Calculated properties

r²SCAN predicts that Si3As4 (space group P-43m, No. 215) (-1.5% uniaxial strain along [111]) has a calculated bandgap of 0.6 eV.
vdW-DF3-opt1 gives NaPb2GaO4 (space group I-42m, No. 121) a calculated bandgap of 0.8 eV.
PBEsol gives BaPd2Sb2 (space group I4/mmm, No. 139) (+2.4% uniaxial strain along [100]) a calculated bandgap of 0.0 eV.
PBEsol gives Cd2Hg3S5 (space group R3m, No. 160) (+1.2% uniaxial strain along [1-100]) a calculated bandgap of 0.0 eV.
Experimentally, unstrained GeBi2Te4 (R-3m) has a band gap of 0.18 eV. B1WC predicts that GeBi2Te4 (space group R-3m) (-3.6% uniaxial strain along [11-20]) has a calculated bandgap of 1.1 eV.
LDA gives ZrTaSTe3 (space group P3m1, No. 156) (-1.5% biaxial strain in the (0001) plane) a calculated bandgap of 0.0 eV.
HSE06+D3(BJ) predicts that TiSeTe (space group P2_1/m, No. 11) has a calculated bandgap of 0.0 eV.
HSE06 gives VMoNi8 (space group P4/m, No. 83) (+1.6% uniaxial strain along [100], other dimensions held) a calculated bandgap of 0.0 eV.
Measurements on GeSe3 (amorphous) find an optical gap of 2.04 eV (film, evaporated, as-deposited, Tauc plot). HSE06 predicts that GeSe3 (space group P2_1/m, No. 11) (+1.6% biaxial strain in the (001) plane) has a calculated bandgap of 0.3 eV.
PBEsol0 gives Mg2Cd3S3Se2 (space group Imm2) (+0.5% uniaxial strain along [001]) a calculated bandgap of 2.9 eV.
HSE06 gives Sr2NiO3Br (space group P4/nmm, No. 129) (on the lattice of Sr2NiO3Cl) a calculated bandgap of 0.0 eV.
r²SCAN gives Hf2Ru3Ni4 (space group C2/m, No. 12) a calculated bandgap of 0.0 eV.